formula	symmetry	theory	result
TiRhPtSn	I-4m2	DFT-r2SCAN	V_zz at the Pt nucleus 3.21 ×10²¹ V/m²; EFG asymmetry parameter η at the Pt site 0.00
CaRh2IrC	P4/mmm	DFT-r2SCAN	V_zz at the Rh nucleus 0.43 ×10²¹ V/m²; EFG asymmetry parameter η at the Rh site 0.13
CH6Cl3HgN	P32	r2SCAN+rVV10	V_zz at the Hg nucleus -39.5 ×10²¹ V/m²; EFG asymmetry parameter η at the Hg site 0.13
Fr2AlF6	Fm-3m	DFT-r2SCAN	V_zz at the Fr nucleus -3.96 ×10²¹ V/m²; EFG asymmetry parameter η at the Fr site 0.00; V_zz at the Al nucleus 0.00 ×10²¹ V/m²; V_zz at the F nucleus -7.48 ×10²¹ V/m²; EFG asymmetry parameter η at the F site 0.73
Pt3Au3Te8	R-3m	r2SCAN+rVV10	V_zz at the Pt nucleus -9.05 ×10²¹ V/m²; EFG asymmetry parameter η at the Pt site 0.40
Sr2AuZn4Ge3	P-4m2	DFT-r2SCAN	V_zz at the Au nucleus -9.06 ×10²¹ V/m²; EFG asymmetry parameter η at the Au site 0.00
HfPdPtZn	I-4m2	DFT-r2SCAN	V_zz at the Pt nucleus -15.0 ×10²¹ V/m²; EFG asymmetry parameter η at the Pt site 0.00; V_zz at the Zn nucleus 0.02 ×10²¹ V/m²
La6PtAg	I4/mmm	DFT-r2SCAN	V_zz at the Pt nucleus -6.48 ×10²¹ V/m²; EFG asymmetry parameter η at the Pt site 0.00
Rb4IrO4	C2/m	DFT-r2SCAN	V_zz at the Ir nucleus 54.1 ×10²¹ V/m²; EFG asymmetry parameter η at the Ir site 0.01; absolute value of the nuclear quadrupole coupling constant of iridium 1068 MHz; highest nuclear quadrupole resonance frequency of iridium 534 MHz
RhPtSn2	P-3m1	DFT-r2SCAN	V_zz at the Pt nucleus -27.5 ×10²¹ V/m²; EFG asymmetry parameter η at the Pt site 0.00
Pd5PtGa2	Pbam	DFT-r2SCAN	V_zz at the Pt nucleus -11.8 ×10²¹ V/m²; EFG asymmetry parameter η at the Pt site 0.15
TiRhIr	P63/mmc	DFT-r2SCAN	V_zz at the Ir nucleus -5.68 ×10²¹ V/m²; EFG asymmetry parameter η at the Ir site 0.00; absolute value of the nuclear quadrupole coupling constant of iridium 112 MHz; highest nuclear quadrupole resonance frequency of iridium 56.0 MHz